DFT results

Calculations on the product complex of the gas-phase abstraction Pt(CH3)3Cp + O → Pt(CH2)(CH3)2Cp + OH (S = 1) with PW6B95-D3(BJ)//ωB97X-D3(BJ) (remark: not checked against measurements) yield a H − H(separated reactants) at 298 K of -41.1 kJ/mol. With PW6B95-D3(BJ)//ωB97X-D3(BJ), we obtain for the pre-reactive complex for the protonolysis reaction Ni(CH3O)Cl + CH3OH → Ni(CH3O)2 + HCl in the gas phase (S = 1) (remark: not checked against measurements) a H − H(separated reactants) at 298 K of -67.0 kJ/mol. With ωB97M-V//ωB97X-D3(BJ), we obtain for the reactant complex of the gas-phase oxidative addition Rh(hfac)(CO) + SiH2Cl2 → Rh(SiH2Cl)(hfac)Cl(CO) (singlet; hfac: hexafluoroacetylacetonate) (remark: not checked against measurements) a H − H(separated reactants) at 298 K of -90.8 kJ/mol. Calculations on the reactant-side complex (gas-phase ligand exchange, WO(CH3)3Cl + Al(CH3)3 → WO(CH3)4 + Al(CH3)2Cl) (singlet state) with PBE0-D3(BJ)//ωB97X-D3(BJ) (remark: not checked against measurements) yield a H − H(separated reactants) at 298 K of -59.3 kJ/mol.